First-principles data

Formula; Symmetry; System; Theory; Remark; Surface energy σ [J/m²]
Ag3Te; P63/mmc; (11-20) surface, 9.2 Å slab; PET-MAD-S 1.6 (machine-learned potential); -; 0.5
Au2Ge2Sr3; C2/m; (001) surface, 7.2 Å slab; PBEsol; -; 0.8
Al2AsGaSb2; Cm; (010) surface, 8.5 Å slab; r²SCAN; -; 0.6
CaIn4MgNi2; Amm2; (010) surface, 6.3 Å slab; HSE06; doubtful: it includes the strain energy of another functional's geometry; 1.0
C2Nb2Ti; C2/c; (110) surface, 4.4 Å slab; r²SCAN; -; 3.0
Fe7Mn; Cmmm; (010) surface, 3.9 Å slab; r²SCAN; doubtful; 2.4
BaAg5Zn2; Immm; (100) surface, 10.4 Å film; PET-OMAD-S (machine-learned potential); -; 0.7
GeSc; Pnma; (001) surface, 8.1 Å slab; r²SCAN; -; 1.7
InO4Ru; P2/c; (001) surface, 5.2 Å slab; MACE-MPA-0 (machine-learned potential); not the ground state; 0.8
InAl2C; P63/mmc; (10-10) surface, 8.1 Å film; HISS; doubtful: it includes the strain energy of another functional's geometry; 1.0
Ag3Cu2Al3; R3m; (11-20) surface, 7.1 Å film; BEEF-vdW; doubtful: it includes the strain energy of another functional's geometry; 1.0
CFSr; C2/m; (010) surface, 10.2 Å slab; HSEsol; doubtful: it includes the strain energy of another functional's geometry; 0.7
HfPtZn; Cmcm; (100) surface, 8.6 Å film; PBEsol; -; 2.1
Y2Pd6B; R-3m; (0001) surface, 18.5 Å film; HSE12s; doubtful: it includes the strain energy of another functional's geometry; 1.3
Ba4BiOP; I4mm; (100) surface, 10.2 Å slab; r²SCAN; -; 0.5
Co2Cu2In3Sb3; P3m1; (11-20) surface, 6.2 Å slab; BEEF-vdW; doubtful: it includes the strain energy of another functional's geometry; 0.7
KNaSe2Zn; C2/c; (001) surface, 10.8 Å slab; r²SCAN+D3(BJ); -; 0.4
GeTiV; P4/nmm; (001) surface, 14.0 Å slab; LDA; doubtful: it includes the strain energy of another functional's geometry; 2.2
Nb2WCN2; P-6m2; (11-20) surface, 8.8 Å film; r²SCAN; -; 2.9
ScRhAs; P-62m; (10-10) surface, 22.7 Å film; r²SCAN+SOC; doubtful: it includes the strain energy of another functional's geometry; 1.7
AuSn; Pnma; (100) surface, 17.3 Å slab; PBEsol; doubtful; 0.8
Al4Ca2CuPd; Amm2; (010) surface, 6.2 Å slab; r²SCAN+SOC; doubtful: it includes the strain energy of another functional's geometry; 1.3
Co6Pd; R-3m; (11-20) surface, 5.0 Å slab; PET-OMat-S (machine-learned potential); -; 2.1
GeO4Si; Pc; (010) surface, 21.2 Å slab; MACE-MPA-0 (machine-learned potential); -; 1.4